Calculated properties

According to LAK with a full core hole on r2SCAN geometries, an O atom (neighbours Zn at 1.96 Å (which has 4 O), Zn at 1.98 Å (4 O), In at 2.05 Å (4 O); 2.93 Å from the defect) at an O vacancy (charge +2; the missing O was bonded to 1 In and 2 Zn; nearest metals Zn at 1.9 Å, Zn at 2.3 Å, In at 2.4 Å, Zn at 3.3 Å and In at 3.3 Å) in InGaZnO4 quenched into the amorphous state at 270 K ps⁻¹ (1 eV broadening applied, energy calibrant: measured ZnO peak) (remark: not checked against measurements; a learned potential made the glass) has an O K-edge absorption cross section at the 1st of 5 peaks of 0.35 Mb, an O K-edge XAS peak cross-section (peak 2 of 5) of 0.79 Mb, a σ_abs at the 3rd of 5 O K-edge peaks of 0.67 Mb, a maximum cross-section of the 4th of 5 peaks in the O K-edge absorption spectrum of 0.51 Mb and a maximum cross-section of the 5th of 5 peaks in the O K-edge absorption spectrum of 0.50 Mb.